N dopant at the O site of amorphous In-Ga-O with cation ratio In:Ga = 1:1, O site with Ga–O = 1.81 Å and In–O = 2.05, 2.21 Å before defect formation
functional: r2SCAN meta-GGA
remark: a learned potential made the glass; not checked against measurements, and a related check on crystals missed; one site in one model
(+/-) charge transition level above the VBM: 0.96 eV

thermal ALD of Al3Ti on Al-terminated Al3Ti(110) from Ti(CH3)2Cp2, then AlH3(N(CH3)3), doses: 10 Pa for 2 s then 100 Pa for 10 s, with 5 s purges
functional: a mean-field microkinetic model on RPBE//rev-vdW-DF2 (worse than guessing on published processes)
remark: this model missed its lab check; the model has no sink for the precursor's carbon, so any that stays limits growth; the cycles deposit an excess of the co-reactant's metal; the co-reactant alone keeps depositing its own metal
net GPC (Al, 400 °C): 720000 atoms/nm²
net GPC (Ti, 400 °C): 0.0078 atoms/nm²

SiO2 on Si(001) (model 3), O atom (bonded to 2 Si at 1.63 to 1.65 Å with an angle of 129°; 1.6 Å from the defect's centre; 0.4 Å into the amorphous SiO2 from the interface) at a regular Si-Si bond with added 2 H (charge 0; 0.6 Å into the Si from the interface) in a stack
functional: PBEsol ΔSCF on HSE06 geometries
remark: atoms' shifts narrowly missed their lab check; one small model of the interface; atoms move off their sites; a lower structure may be missing
ΔBE(O 1s) vs. the interior mean of defect-free amorphous SiO2: -0.84 eV
initial-state contribution to the O 1s core-level shift relative to the mean line position inside defect-free amorphous SiO2: -0.02 eV
screening contribution to the O 1s binding-energy shift with respect to the average inside the a-SiO2 without the defect: -0.82 eV

a-InGaZnO4 obtained at a quenching rate of 270 K ps⁻¹, O atom (bonded to 1 In, 1 Ga and 2 Zn; 3.22 Å from the defect) at an O vacancy (charge 0; the missing O was bonded to 1 In and 2 Zn; nearest metals Zn at 1.7 Å, Zn at 1.7 Å, In at 2.5 Å, Ga at 3.6 Å and Zn at 3.6 Å)
functional: LAK on r2SCAN geometries
remark: such values missed their lab check; a learned potential made the glass
¹⁷O C_Q: -3.45 MHz

gas-phase reaction Ni(PF3)3 → Ni(PF3)2 + PF3
functional: PBE0-D3(BJ)
Ni-L bond length in the reactant (L = leaving ligand, bound through P): 2.073 Å
total Wiberg-Mayer bond order to the leaving ligand: 0.59
relaxed force constant of the bond that breaks: 193 N/m
Σq_Bader over the atoms of the leaving ligand, reactant state: -0.01 e
electronic bond dissociation energy without fragment relaxation: 173 kJ/mol

wurtzite ZnO [P63mc], Ir on Zn's site, charge +3
functional: r2SCAN meta-GGA
average net Bader charge of 3 oxygen atoms at a distance of 1.9 Å from the defect centre: -1.00 e
average net Bader charge of 2 oxygen atoms at a distance of 2.1 Å from the defect centre: -1.14 e
average net Bader charge of 3 zinc atoms at a distance of 3.1 Å from the defect centre: 1.27 e
average net Bader charge of 7 zinc atoms at a distance of 3.4 Å from the defect centre: 1.29 e
net Bader charge of one zinc atom located 5.3 Å from the centre of the defect: 1.23 e

ε-Cu3Sn [Pmmn, orthorhombic], (111) surface on top, [10-1] current flow, single-crystal, purely diffuse surfaces, a the shorter of the a and b axes
functional: r2SCAN + a Boltzmann size-effect model
remark: not checked against measurements; its bulk resistivity comes from a calculation that missed its lab check
resistivity of a 5 nm wide square wire at 295 K: 28.3 μΩ-cm
resistivity of a 10 nm wide square wire at 295 K: 17.0 μΩ-cm
resistivity of a 20 nm wide square wire at 295 K: 11.4 μΩ-cm

amorphous SiO2 with 4.1 OH per nm², carrying the product of O-H* + MoOCl4 → O-MoOCl3* + HCl, reaction MoOCl3* + H2 → MoHCl3(OH)*, 1.45 nm² cell
functional: r2SCAN+rVV10
remark: one patch of a glass that a learned potential made; the slab has a lower form
H–O separation at the saddle point for the bond that forms: 1.25 Å
Mo–H separation at the saddle point for the bond that forms: 1.79 Å
transition-state distance of the cleaved H-H bond: 1.04 Å
lower limit of the transition-state imaginary frequency: 1633 1/cm

O at the coincidence interface of Cu(111) with N-terminated TiN(111), substituting for Cu 2.8 Å from the interface plane, one solute atom per 0.66 nm², matched at 4:3 surface cells, rotated by 30°, TiN strained by -2.4% and -2.4%
functional: r2SCAN meta-GGA
remark: not checked against measurements; an idealized interface, with no sites tried inside the TiN
energy of the segregated solute minus that of the solute on an interstitial site in bulk Cu: 0.30 eV

AlN, layered hexagonal, buckling suppressed by constraint, Y dopant on 16.7% of cation sites, film constrained in plane to the (0001) net of the wurtzite phase, equibiaxial strain -2%, alloy modeled by one Al40Y8N48 SQS
functional: r2SCAN+rVV10
crystal volume per cation-sublattice site: 21.23 Å3
c/a axial ratio: 1.555
mean in-plane stress (tensile positive): -32.7 GPa

the reaction SiCl(CH3)3* → Si(CH3)3* + Cl* on Cu(111)
functional: rev-vdW-DF2
dTS(Si-Cl), breaking bond: 2.50 Å
absolute value of the transition-state imaginary frequency, frozen slab: 162 1/cm
net Bader charge of the adsorbate at the transition state: -0.11 e
ZPE correction to Ea,fwd: -0.02 eV

Al2 Pt1 [Fm-3m, cubic], Cl interstitial defect (Cl_i), preferred site, Cl with 3 Pt and 4 Al as neighbors, host Al displaced from regular lattice positions
functional: r2SCAN meta-GGA
lowest of the three local vibrational mode energies of Cl (host atoms fixed): 12 meV
Cl LVM energy (middle of 3 modes, fixed host): 13 meV
ħω_max of the three Cl modes (fixed host): 33 meV

the gas-phase dissociative electron attachment e⁻ + MnCl3 → MnCl2⁻ + Cl
functional: B2GP-PLYP-D3(BJ)//ωB97X-D3(BJ)
remark: not checked against measurements; spin-contaminated
Eth (thermochemical, 0 K): 0.20 eV

amorphous Al2O3 with 7.2×10¹⁴ OH/cm², reaction O-[C3H9Si]* + MoCp2H2 → O-MoH(C5H5)2* + [C3H9Si]H (MoCp2H2 = bis(cyclopentadienyl)dihydridomolybdenum) at a full inhibitor layer of (dimethylamino)trimethylsilane (bound by SiMe3(NMe2) + H* → SiC3H9* + C2H7N; 2.7 per nm²), less one molecule per cell,, supercell area 1.11 nm², p_gas = 10 Pa
functional: transition-state theory on rev-vdW-DF2//r2SCAN+rVV10
remark: not checked against measurements; from a constrained structure, not a true saddle; one patch of a glass that a learned potential made; the slab has a lower form; with estimated vibrations
log10 of the net rate per site in s⁻¹ at 150 °C, ignoring competing reactions: -31.2
log10 of the net rate per site in s⁻¹ at 250 °C, ignoring competing reactions: -25.4
log10 of the net rate per site in s⁻¹ at 350 °C, ignoring competing reactions: -21.5

4H-SiC [P63mc], interstitial Ti, 4H polytype, charge +2, spin 1, about C3v symmetry, nucleus: Si with 4 C at 1.88 Å, 3.95 Å from the atom with the most spin, mean of 3 alike
functional: r2SCAN on HSE06 geometries
atomic spin population (Voronoi partitioning): 0.009 electrons

SiF3–OSi(OH)3 + H2O (aqueous Si–O cleavage assisted by HF, SiO2 cluster model), associative pathway, 3 additional explicit waters, etchant concentration 1 mol/L
functional: LC-ωPBE-D3(BJ)/SMD//B3LYP-D4
remark: this method missed its lab check; the change with temperature is unreliable
log10 of the Eyring rate constant per bond (s⁻¹) at 80 °C and 1 M etchant: 4.7